Ti6O [P-31m] by r2SCAN + Boltzmann transport with electron-phonon scattering (remark: this method missed its lab check) => ρ_ph along the a axis at 295 K 92.6 μΩ·cm, c-axis phonon-limited resistivity at 295 K 41.2 μΩ·cm, electron-phonon resistivity ρ_e-ph at 295 K (inverse of the orientationally averaged conductivity) 65.4 μΩ·cm, λ_mfp at 295 K, from ρλ/ρ_e-ph 2.82 nm
NiAs-type NbS [P63/mmc] by PBEsol + Boltzmann transport with electron-phonon scattering (remark: the same calculation in r2SCAN missed its lab check; the lattice has imaginary phonons at 295 K in one or more functionals; may not be converged) => ρ_ph along the a axis at 295 K 34.6 μΩ·cm, c-axis phonon-limited resistivity at 295 K 33.1 μΩ·cm, electron-phonon resistivity ρ_e-ph at 295 K (inverse of the orientationally averaged conductivity) 34.1 μΩ·cm, λ_mfp at 295 K, from ρλ/ρ_e-ph 2.26 nm
TiAl3-type HfGa3 by RPBE + Boltzmann transport (remark: the same calculation in r2SCAN missed its lab check) => ρ_ph along the a axis at 295 K 12.3 μΩ·cm, c-axis phonon-limited resistivity at 295 K 13.9 μΩ·cm, average electrical resistivity over crystal directions at 295 K, phonon scattering only 12.8 μΩ·cm
L10 PtZn by RPBE + Boltzmann transport with electron-phonon scattering (remark: the same calculation in r2SCAN missed its lab check) => ρ_ph along the a axis at 295 K 4.19 μΩ·cm, c-axis phonon-limited resistivity at 295 K 2.68 μΩ·cm, electron-phonon resistivity ρ_e-ph at 295 K (inverse of the orientationally averaged conductivity) 3.53 μΩ·cm, λ_mfp at 295 K, from ρλ/ρ_e-ph 31.2 nm
cubic LiAg2Al [Fm-3m] by PBEsol + Boltzmann transport (remark: the same calculation in r2SCAN missed its lab check) => phonon contribution to the electrical resistivity at 295 K 4.60 μΩ·cm, phonon contribution to the electrical resistivity at 373 K 5.95 μΩ·cm, phonon contribution to the electrical resistivity at 673 K 11.0 μΩ·cm
tetragonal HfAg [P4/nmm] by r2SCAN + Boltzmann transport with electron-phonon scattering (remark: this method missed its lab check) => ρ_ph along the a axis at 295 K 14.8 μΩ·cm, c-axis phonon-limited resistivity at 295 K 21.8 μΩ·cm, electron-phonon resistivity ρ_e-ph at 295 K (inverse of the orientationally averaged conductivity) 16.6 μΩ·cm, λ_mfp at 295 K, from ρλ/ρ_e-ph 8.34 nm
Rh2As [Fm-3m] by r2SCAN with spin–orbit coupling + Boltzmann transport (remark: the same calculation in r2SCAN missed its lab check) => phonon contribution to the electrical resistivity at 295 K 4.57 μΩ·cm, phonon contribution to the electrical resistivity at 373 K 5.89 μΩ·cm, phonon contribution to the electrical resistivity at 673 K 10.9 μΩ·cm
orthorhombic YPd [Cmcm] by PBEsol + Boltzmann transport (remark: the same calculation in r2SCAN missed its lab check) => ρ_ph along the a axis at 295 K 14.2 μΩ·cm, phonon-limited electrical resistivity along b at 295 K 24.4 μΩ·cm, c-axis phonon-limited resistivity at 295 K 10.2 μΩ·cm, average electrical resistivity over crystal directions at 295 K, phonon scattering only 14.3 μΩ·cm